Calculations on Ca₆SrBa₁₀ in C2/m with r2SCAN yield a mean atoms-in-molecules (AIM) basin volume for Ba of 52.1 Å³, a mean atoms-in-molecules (AIM) basin volume for Sr of 50.8 Å³ and a mean atoms-in-molecules (AIM) basin volume for Ca of 70.2 Å³.
With r2SCAN, we obtain for Na3UNp2S6 in C2/m a mean atoms-in-molecules (AIM) basin volume for Na of 9.5 Å³, a mean atoms-in-molecules (AIM) basin volume for U of 21.3 Å³, a mean atoms-in-molecules (AIM) basin volume for Np of 21.1 Å³ and a mean atoms-in-molecules (AIM) basin volume for S of 32.8 Å³.
With r²SCAN+U, we obtain for iron orthovanadate (FeVO₄) in Cmcm a mean atoms-in-molecules (AIM) basin volume for Fe of 7.6 Å³, a mean atoms-in-molecules (AIM) basin volume for V of 7.6 Å³ and a mean atoms-in-molecules (AIM) basin volume for O of 14.1 Å³.
With r2SCAN, we obtain for Sn₂Ir₃Mg₂ in R-3m a mean atoms-in-molecules (AIM) basin volume for Mg of 6.1 Å³, a mean atoms-in-molecules (AIM) basin volume for Ir of 25.4 Å³ and a mean atoms-in-molecules (AIM) basin volume for Sn of 17.7 Å³.
Calculations on CaGe₅Br₁₂ in C2/m with r²SCAN+rVV10 yield a mean atoms-in-molecules (AIM) basin volume for Ca of 13.5 Å³, a mean atoms-in-molecules (AIM) basin volume for Ge of 17.6 Å³ and a mean atoms-in-molecules (AIM) basin volume for Br of 35.8 Å³.
With r2SCAN, we obtain for Ba₆SrZrB₆O₁₈ in R-3 a mean atoms-in-molecules (AIM) basin volume for Ba of 23.9 Å³, a mean atoms-in-molecules (AIM) basin volume for Sr of 17.0 Å³, a mean atoms-in-molecules (AIM) basin volume for Zr of 9.9 Å³, a mean atoms-in-molecules (AIM) basin volume for B of 1.7 Å³ and a mean atoms-in-molecules (AIM) basin volume for O of 16.0 Å³.
Calculations on C4H12N14O2 in P21/c with r²SCAN+rVV10 yield a mean atoms-in-molecules (AIM) basin volume for C of 5.3 Å³, a mean atoms-in-molecules (AIM) basin volume for H of 2.8 Å³, a mean atoms-in-molecules (AIM) basin volume for O of 15.6 Å³ and a mean atoms-in-molecules (AIM) basin volume for N of 13.7 Å³.
With r²SCAN+U, we obtain for NpTl₂F₆ in P4₂/mnm a mean atoms-in-molecules (AIM) basin volume for Tl of 32.8 Å³, a mean atoms-in-molecules (AIM) basin volume for Np of 17.1 Å³ and a mean atoms-in-molecules (AIM) basin volume for F of 18.5 Å³.
Calculations on InRuCsH₆ in P312 with r2SCAN yield a mean atoms-in-molecules (AIM) basin volume for Cs of 40.4 Å³, a mean atoms-in-molecules (AIM) basin volume for Ru of 17.1 Å³, a mean atoms-in-molecules (AIM) basin volume for In of 18.9 Å³ and a mean atoms-in-molecules (AIM) basin volume for H of 8.7 Å³.
With r²SCAN+rVV10, we obtain for Rb3Sc2US6 in C2/m a mean atoms-in-molecules (AIM) basin volume for Rb of 26.5 Å³, a mean atoms-in-molecules (AIM) basin volume for Sc of 10.6 Å³, a mean atoms-in-molecules (AIM) basin volume for U of 20.9 Å³ and a mean atoms-in-molecules (AIM) basin volume for S of 30.8 Å³.
With r2SCAN, we obtain for ZnHf₃N in C2/m a mean atoms-in-molecules (AIM) basin volume for Hf of 16.7 Å³, a mean atoms-in-molecules (AIM) basin volume for Zn of 20.5 Å³ and a mean atoms-in-molecules (AIM) basin volume for N of 11.6 Å³.
Calculations on C₇H₁₃N₃O₃ in P2₁ with r²SCAN+rVV10 yield a mean atoms-in-molecules (AIM) basin volume for C of 8.1 Å³, a mean atoms-in-molecules (AIM) basin volume for H of 5.5 Å³, a mean atoms-in-molecules (AIM) basin volume for O of 16.7 Å³ and a mean atoms-in-molecules (AIM) basin volume for N of 12.0 Å³.
With r²SCAN+rVV10, we obtain for VRbPS₅ in C2/m a mean atoms-in-molecules (AIM) basin volume for Rb of 27.5 Å³, a mean atoms-in-molecules (AIM) basin volume for V of 9.1 Å³, a mean atoms-in-molecules (AIM) basin volume for P of 9.9 Å³ and a mean atoms-in-molecules (AIM) basin volume for S of 30.1 Å³.
With r²SCAN+rVV10, we obtain for C12H14ClNO2S in P-1 a mean atoms-in-molecules (AIM) basin volume for C of 9.4 Å³, a mean atoms-in-molecules (AIM) basin volume for H of 6.6 Å³, a mean atoms-in-molecules (AIM) basin volume for O of 15.1 Å³, a mean atoms-in-molecules (AIM) basin volume for N of 14.7 Å³, a mean atoms-in-molecules (AIM) basin volume for S of 23.3 Å³ and a mean atoms-in-molecules (AIM) basin volume for Cl of 29.7 Å³.
With r2SCAN, we obtain for PdCrSnO6 in P42nm a mean atoms-in-molecules (AIM) basin volume for Pd of 10.9 Å³, a mean atoms-in-molecules (AIM) basin volume for Cr of 6.9 Å³, a mean atoms-in-molecules (AIM) basin volume for Sn of 9.7 Å³ and a mean atoms-in-molecules (AIM) basin volume for O of 11.5 Å³.
Calculations on MgCrNi6 in P4/mmm with r2SCAN yield a mean atoms-in-molecules (AIM) basin volume for Mg of 4.8 Å³, a mean atoms-in-molecules (AIM) basin volume for Cr of 9.6 Å³ and a mean atoms-in-molecules (AIM) basin volume for Ni of 12.6 Å³.